The reaction [C4H9O3P]H* + MoCl5 → [C4H9O3P]MoCl4* + HCl at a full inhibitor layer of butylphosphonic acid (bound by BuPO3H2 → PC4H10O3* + ½ H2; 5.6 per nm²), less one molecule per cell, on clean (100)-oriented TiN surface (1.78 nm² surface unit cell, gas-phase pressure of 10 Pa) was studied in transition-state theory on optB88-vdW//r²SCAN+rVV10 (remark: not checked against measurements; an unconfirmed saddle; each molecule is taken to wait as the bound ion; with estimated vibrations), where its log10 of the reactive sticking probability at 400 °C equals -4.1.